hafnium oxide HfO2 in Pca2_1, complex of a substitutional strontium impurity at the hafnium site and an oxygen vacancy (Sr(Hf)–V(O)), in its lowest form at each charge; r²SCAN (remark: the supercell may bias an open shell's anisotropy; not checked against measurements); dE_f/dε_∥ ((001) biaxial strain, tension positive, charge state -1, EF = E_VBM): -145 meV/%; dE_f/dε (uniaxial stress ∥ [100], tensile ε > 0, q = -1, EF = E_VBM): -35 meV/%
α-Al2O3 in R-3c, interstitial C, in its lowest form at each charge; r²SCAN (remark: a doubtful state; the supercell may bias an open shell's anisotropy; not checked against measurements); dE_f/dε_∥ ((001) biaxial strain, tension positive, charge state -1, EF = E_VBM): -485 meV/%; dE_f/dε for uniaxial stress ∥ [100] (ε > 0 in tension, q = -1, EF = E_VBM, min. over orientations): -209 meV/%; max. dE_f/dε over orientations (uniaxial stress ∥ [100], tensile ε > 0, q = -1, EF = E_VBM): -116 meV/%
ordered Hf0.5Zr0.5O2 in Pc, complex of a substitutional aluminum impurity at the zirconium site and a substitutional tungsten impurity at the hafnium site (Al(Zr)–W(Hf)), an ordered alloy, in its lowest form at each charge; r²SCAN (remark: the supercell may bias an open shell's anisotropy; not checked against measurements); dE_f/dε for biaxial strain in the (001) plane, tension positive, q = 0: 179 meV/%; ∂E_form/∂ε for [100] uniaxial loading with free lateral relaxation, tensile strain positive, charge 0: 40 meV/%
rutile SnO2 in P42/mnm, Rh on Sn's site, in its lowest form at each charge; DD-r2SCAN (remark: the supercell may bias an open shell's anisotropy; not checked against measurements); dE_f/dε for biaxial strain in the (001) plane, tension positive, q = 0: 95 meV/%; ∂E_form/∂ε for [100] uniaxial loading with free lateral relaxation, tensile strain positive, charge 0: 19 meV/%
rhombohedral AlLaO3 in R-3c, substitutional zinc impurity at the aluminum site (Zn(Al)), in its lowest form at each charge; r²SCAN (remark: rough, as the host's stress is far from linear; the supercell may bias an open shell's anisotropy; not checked against measurements); dE_f/dε_∥ ((001) biaxial strain, tension positive, charge state +1, EF = E_VBM): -154 meV/%; dE_f/dε for uniaxial stress ∥ [100] (ε > 0 in tension, q = +1, EF = E_VBM, min. over orientations): -53 meV/%; max. dE_f/dε over orientations (uniaxial stress ∥ [100], tensile ε > 0, q = +1, EF = E_VBM): -16 meV/%
α-quartz SiO2 in P3_221, complex of a substitutional gallium impurity at the silicon site and interstitial potassium (Ga(Si)–K(i)), in its lowest form at each charge; DD-r2SCAN (remark: the supercell may bias an open shell's anisotropy; depends on the cell's size; not checked against measurements); dE_f/dε_∥ ((001) biaxial strain, tension positive, charge state +1, EF = E_VBM): -199 meV/%; dE_f/dε for uniaxial stress ∥ [100] (ε > 0 in tension, q = +1, EF = E_VBM, min. over orientations): -117 meV/%; max. dE_f/dε over orientations (uniaxial stress ∥ [100], tensile ε > 0, q = +1, EF = E_VBM): -26 meV/%